rhombohedral GaLaBi2O6 [R3] was studied in HSE06, where its onset of strong absorption (10 per μm) equals 4.425 eV, its reflectance at 589 nm equals 14.41 %, its refractive index at 589 nm equals 2.224, its extinction coefficient at 589 nm equals 0.000, its refractive index at 193 nm equals 2.368 and its extinction coefficient at 193 nm equals 1.266.
Within PBEsol, orthorhombic Ni2Co4TaTi [Pmm2] is found to have a bulk modulus of 234 GPa.
Within LDA (VWN), AsS2 [P-3m1] is found to have a density of states within about 0.2 eV of the Fermi level of 0.451 states/eV per atom and a mean Fermi velocity of 4.977 10⁵ m/s.
NaCu2InTiSe4 [P-42m] was studied in HSE06, where its computed band gap equals 1.81 eV.
monoclinic C5H4O3 [P2_1/c] (external pressure of 6 GPa) was studied in HSE06+D3, where its longest distance from C to its first shell of neighbours equals 1.439 Å and its change in volume equals -20.15 %.
Within r²SCAN+rVV10, tetragonal NiPt2W3 [P4/mmm] is found to have a computed band gap of 0.00 eV.
Within PBEsol, orthorhombic SnPbBaO4 [Cmc2_1] is found to have a formation energy of -1.93 eV/atom.
Within rev-vdW-DF2, trigonal SnHfS2Te2 [P-3m1] (-2% (0001) biaxial strain) is found to have a density of states within about 0.2 eV of the Fermi level of 0.226 states/eV per atom and a mean in-plane stress, positive in tension of -2.188 GPa.
Within LAK, tetragonal AgPd3Hf2 [P4mm] is found to have a density of states within about 0.2 eV of the Fermi level of 0.320 states/eV per atom.
Within rev-vdW-DF2, CdI2-type hafnium(IV) selenide (+1.5% [0001] uniaxial strain) is found to have an electron effective mass of 0.41 m_e.
monoclinic BiAs7Se12 [Pm] was studied in rVV10, where its electron effective mass equals 0.24 m_e.
Within r2SCAN, trigonal CuYS2 [P3m1] is found to have an electron effective mass of 0.76 m_e.
Within r²SCAN+SOC, hexagonal SnRh2Ba [P6_3/mmc] is found to have a density of states within about 0.2 eV of the Fermi level of 0.660 states/eV per atom.
WMoRuCo [Pmm2] was studied in LDA, where its density of states within about 0.2 eV of the Fermi level equals 1.061 states/eV per atom and its mean Fermi velocity equals 3.505 10⁵ m/s.
orthorhombic Cu5RhMo2 [Amm2] (cell parameters taken from Mo2RhCo5) was studied in HSE06, where its density of states within about 0.2 eV of the Fermi level equals 0.450 states/eV per atom.
Within LDA, trigonal Mo2SnSe4Te2 [P3m1] (remark: doubtful: it includes the strain energy of another functional's geometry) is found to have a formation energy of -0.27 eV/atom.